{"compound": "SrLa2PbO6", "space_group": "R-3, no. 148", "method": "mBJ", "orientationally averaged effective hole mass (harmonic average) [m0]": 1.253}
{"compound": "MnFePtNi9", "space_group": "P4mm, no. 99", "system": "-1.2% (001) biaxial strain", "method": "PBEsol", "εzz (z normal to the (001) plane) [%]": 1.406}
{"compound": "CoPt2", "space_group": "I4/mmm, no. 139", "system": "+2% (001) biaxial strain", "method": "LDA", "density of states within about 0.2 eV of the Fermi energy [states/eV per atom]": 1.075, "⟨vF⟩ [10⁵ m/s]": 3.843, "spin polarisation in the vicinity of the Fermi level [%]": -39.79, "largest local spin magnetic moment μ_spin [μ_B]": 1.912}
{"compound": "Mn2SnSe4", "space_group": "I-42m", "system": "on the lattice of Mn2GeSe4", "method": "PBEsol", "Hill shear modulus [GPa]": 15.00, "isotropic Young's modulus in the Voigt–Reuss–Hill (VRH) scheme [GPa]": 39.57, "largest local spin magnetic moment μ_spin [μ_B]": 3.838, "Poisson's ratio (Hill)": 0.319, "isotropic aggregate VP [km/s]": 3.228}